{"compound": "orthorhombic CoMnSrAs₂", "space_group": "F222", "method": "SevenNet-0 (machine-learned potential)", "G_H [GPa]": 23.32, "Hill Young's modulus E_H [GPa]": 62.07, "maximum phonon frequency at Γ (simulation cell) [cm⁻¹]": 245.1, "Hill-averaged Poisson ratio": 0.331, "longitudinal acoustic velocity (polycrystalline average) [km/s]": 3.877, "v_t (polycrystal) [km/s]": 1.948}
{"compound": "tetragonal Rh₂BaGeAs", "space_group": "I4mm", "system": "-1.5% (001) biaxial strain", "method": "HSE06", "lowest zone-centre optic mode frequency (negative when imaginary) [cm⁻¹]": 81.22}
{"compound": "cubic AlZn₃", "space_group": "Pm-3m", "method": "r2SCAN", "intrinsic resistivity at 300 K [micro-ohm cm]": 4.5}
{"compound": "tetragonal In₂Co", "space_group": "I4/mcm", "method": "SevenNet-0 (machine-learned potential)", "B_0 [GPa]": 59}
{"compound": "monoclinic InWO₄", "space_group": "P2₁/c", "system": "uniaxially strained by -1.2% along [100]", "method": "HSE06", "density of states N(E) averaged over approximately E_F ± 0.4 eV [states/eV per atom]": 0.315, "energy difference ΔE with respect to the unstrained lattice [meV atom⁻¹]": 0.815, "σ (uniaxial, tension positive) [GPa]": -1.813}
{"compound": "tetragonal GaInSb₂", "space_group": "P-4m2", "system": "sheared by +1.8% between the [110] and [001] axes", "method": "PBEsol", "energy difference ΔE with respect to the unstrained lattice [meV atom⁻¹]": 0.897, "τ [GPa]": 0.517}
{"compound": "Sr2ScO4", "space_group": "I4/mmm", "method": "HSE12s", "volume per atom [Å3/atom]": 14.9}
{"compound": "tetragonal TiYGe", "space_group": "P4/nmm", "system": "in the YZrGe lattice", "method": "HSE06", "computed electronic band gap [eV]": 0.00}
{"compound": "cubic Na₈SeS₃", "space_group": "Pm-3m", "method": "PET-MAD-S 1.6+D3(BJ) (machine-learned potential)", "volume per atom [Å3/atom]": 23.0}
{"compound": "rhombohedral GeBiTe₃", "space_group": "R-3", "system": "uniaxially strained by +3% along [1-100]", "method": "HSE06+D3(BJ)", "computed electronic band gap [eV]": 0.53}
{"compound": "LiInF4", "space_group": "Cmmm", "method": "TASK", "CBM effective mass [m_e]": 0.75}
{"compound": "tetragonal FeLa₃Sb", "space_group": "P4mm", "method": "PBEsol+DMFT", "largest local d moment surviving at long times in the paramagnet [μB]": 0.142, "maximum instantaneous local moment of a d shell [μB]": 1.663, "quasiparticle mass enhancement 1/Z": 1.072}
{"compound": "NaRa2O6Br", "space_group": "Fm-3m", "system": "-0.5% biaxial strain in the (001) plane", "method": "r2SCAN", "volume per atom [Å3/atom]": 14.5}
{"compound": "Mg4AuAg2", "space_group": "R-3m", "method": "PBEsol", "remark": "without LO-TO splitting", "ω_max(Γ) [cm⁻¹]": 267}
{"compound": "trigonal TaSi₄C₄Sn", "space_group": "P3m1", "method": "PET-OMat-S (machine-learned potential)", "volume per atom [Å3/atom]": 13.1}
{"compound": "monoclinic Zn₅S₂SeTe₂", "space_group": "Cm", "method": "HSE06", "computed electronic band gap [eV]": 1.96}